First-principles data

[DFT-r2SCAN] Ta₂W₅ in R3̄m: transport spin polarisation P_t (negative for minority spin) = 0.00 %, minimum plasma frequency over all directions = 5.61 eV, highest Drude plasma frequency along any direction = 6.35 eV, electron mean free path–resistivity product λρ_0 = 11.3 10⁻¹⁶ Ω m², minimum ρλ over the transport axes = 10.8 10⁻¹⁶ Ω m², ρ × λ (worst-case axis) = 12.4 10⁻¹⁶ Ω m²
[DD-RSH-CAM with spin-orbit coupling] RbSr₂Nb₃O₁₀ in P4/mbm: calculated bandgap difference (lowest direct − fundamental, DD-RSH-CAM) = 0.00 eV
[r2SCAN+rVV10] HfNbB₄ in Immm: crystallographic density D_x = 9.17 g/cm^3, ΔE vs. competing phases = -4 meV per atom, E_coh per atom = 7.38 eV atom⁻¹, DOS at E_F = 0.23 per eV per atom
[DFT-r2SCAN] Ga₂AlAsTe₃(100) in Cm (remark: may be polar): surface energy = 0.42 J m⁻²